Simulation summary

the LaMoO4F(1 1 -1) surface [C2/m, no. 12] (outermost layer O, subsurface MoO and O, from the bulk band edges) was studied in HSE06, where its ionization potential equals 10.09 eV.
Within r2SCAN with HSE06 band edges, N_Sn in Sr2Sn [Pnma, no. 62] is found to have a zero phonon line (hole capture at charge 0) of 0.34 eV, a relaxation energy (hole capture at charge 0) of 0.21 eV, a mean phonon energy (hole capture at charge 0) of 24 meV, a lower bound on the Huang Rhys factor (hole capture at charge 0) of 8.5 and a classical barrier to nonradiative capture (hole capture at charge 0) of 0.02 eV.
Within r2SCAN+rVV10 with HSE06 band edges, Ni_In in Ag2InAlTe4 [I-4, no. 82] (at the defect's most favorable μ limit) is found to have a formation energy with Fermi level in mid gap of 0.88 eV.
Sn2Se3S [P-1, no. 2] was studied in r2SCAN+rVV10, where its layer ionisation energy equals 6.44 eV, its layer electron affinity equals 5.27 eV, its layer thickness between outermost nuclei equals 3.19 Å, its layer strain when freed equals -0.2 %, its layer spacing in the crystal equals 6.29 Å and its shortest contact between layers equals 3.79 Å.
the Mo2SeS3(0001) surface [P-6m2, no. 187] (outermost layer Se, subsurface Mo, from the bulk band edges) was studied in r2SCAN+rVV10, where its ionization potential equals 5.35 eV.
Within r2SCAN, the kesterite Ag2ZnGeS4(1 1 0) surface (outermost layer half a plane of AgZn, subsurface S, from the bulk band edges) is found to have an electron affinity of 4.47 eV.
Within r2SCAN, the Rh_Zn–Zn_Rh double antisite in γ-brass Rh2Zn11 (charge: 0) is found to have an energy to exchange two nearby atoms of 0.24 eV.
the Zn2MnPd2O8(3 1 -1) surface [C2/m, no. 12] (outermost layer O, subsurface O and PdO) was studied in r2SCAN, where its moment within spheres of topmost atoms (Mn) equals 2.31 μB.
Ga vacancy in InGa2Sb3 [Cc] (site 4a at 0.5 0.25 1.0) was studied in r2SCAN+rVV10 with HSE06 band edges (remark: further charges may be stable), where its transition level above valence band (0/-3) equals 0.17 eV and its transition level below conduction band (0/-3) equals 0.47 eV.
Within r2SCAN, the (10-10) surface of hexagonal MnPtGa [P63/mmc] (ending in half a plane of Mn over PtGa) is found to have a work function of 4.31 eV.
Within r2SCAN, the Ba2CaPd3O6(0 0 1) surface [Fmmm, no. 69] (outermost layer half a plane of Ba, subsurface 2 O) is found to have an empty surface states below conduction bottom of 0.33 eV and a tensile surface stress averaged over directions of -0.6 N/m.
SiS2 [P2_1/c, no. 14] was studied in r2SCAN+rVV10, where its theoretical layer band gap equals 3.74 eV and its theoretical layer least direct gap equals 3.92 eV.
Within r2SCAN, the (111) surface of Ba2CaIrO6 [Fm-3m] (ending in half a plane of Ca over Ba) is found to have an outer atoms move out from slab middle (Ca) of -0.20 Å.
Within r2SCAN, V_Dy⁰ in double perovskite Sr2DyNbO6 (Dy-rich) is found to have a unrelaxed formation energy of 15.61 eV and a change of net moment without 4f moments of 1 μB.
S_Zn in zinc-blende ZnS (at the defect's most favorable μ limit) was studied in r2SCAN with HSE06 band edges, where its formation energy with Fermi level in mid gap equals 2.48 eV.
Within r2SCAN, a dilute Au dopant in WC-type NbN (remark: it replaces Nb) is found to have a heat of solution at saturation of 4.12 eV and a change of volume of 3.2 Å³ per solute atom.